First-principles data

[hybrid DFT (HSE06)] AuV2O6 (Ibam): largest unsigned sphere-projected magnetic moment among gold sites = 0.45 μB